{"compound": "ordered Hf₀.₅Ti₂.₅C₂", "space_group": "C2/m, monoclinic", "method": "r2SCAN meta-GGA", "compression modulus [GPa]": 180}
{"compound": "monoclinic tridymite (SiO2)", "space_group": "Cc", "experimental value": "SiO2 (amorphous, fused quartz fiber): density = 2.2 g/cm³; SiO2 (phase not stated): cohesive energy = 445.8 kcal/mol (atomization enthalpy of polymeric solid)", "method": "r2SCAN meta-GGA", "D_calc [g/cm3]": 2.25, "energy above the lowest-energy combination of other phases [meV per atom]": 7, "cohesive energy per atom [eV/atom]": 6.46}
{"compound": "La₃BiO₆(112̄3) surface", "space_group": "R3̄, rhombohedral", "method": "r2SCAN meta-GGA", "surface energy γ [J/m^2]": 0.7}
{"compound": "LiCuIn₂Te₄", "space_group": "I4̄, tetragonal", "method": "r²SCAN+rVV10", "volume [Å³/atom]": 31}
{"compound": "Y₃AlN(110) surface", "space_group": "Pm3̄m, cubic", "method": "r2SCAN meta-GGA", "E_vac − E_F [eV]": 2.6}
{"compound": "CuV₅O₁₂", "space_group": "C2/m, monoclinic", "method": "r²SCAN+U", "calculated direct band gap [eV]": 0.53}
{"compound": "TiCoNi2", "space_group": "Amm2", "method": "DFT (PBEsol)", "maximum on-site magnetic moment [μB]": 0.66, "spontaneous magnetization [T]": 0.20, "absolute spin polarisation at the Fermi level [%]": 61, "lowest energy among non-FM spin configurations, referenced to FM [meV per magnetic atom]": 7}
{"compound": "Cr₃Ir₇", "space_group": "C2/m, monoclinic", "method": "r2SCAN meta-GGA", "total magnetic moment per atom [μ_B/atom]": 0.0}